First-principles data

Formula; Space group; System; Method; Result
TiMn2S6; C2/m; at 1 GPa; rev-vdW-DF2; "lattice constant a 14.57 Å; lattice constant b 3.290 Å; lattice constant c 6.928 Å; density 3.671 g/cm³; mean distance to the nearest neighbour 2.326 Å; shortest distance from Ti to its first shell of neighbours 2.403 Å"
CI3F3Si; C2/m; at 3 GPa; rVV10; computed smallest direct gap 2.238 eV
PbSnZnSe3; I4mm; at 4 GPa; DFT-HSE06; computed band gap 0.00 eV
SnSi7C2; Cm; -0.8% biaxial strain in the (001) plane; DFT-r2SCAN; "longest distance from Si to its first shell of neighbours 2.536 Å; strain normal to the (001) plane 0.454 %"
SrSb4; P2_1/c; -; DFT-r2SCAN; bulk modulus 27 GPa
ScAuPb5; P4/mmm; -; PET-OMAD-S (machine-learned potential); volume 27.5 Å³ per atom
MgTaPtAu; P4/mmm; -; DFT-r2SCAN; density of states within about 0.4 eV of the Fermi level 0.561 states/eV per atom
CdTiTeO6; P312; -; SevenNet-l3i5 (machine-learned potential); volume 12.9 Å³ per atom